Simulation summary

## Cd3BeSeTe3 in R3m
HSE results
remark: without LO-TO splitting
maximum zone-center phonon frequency (no LO-TO splitting): 517 cm-1

## Sn3Si4 in R-3m
PET-MAD-S 1.6 (machine-learned potential) results
bulk modulus B: 61 GPa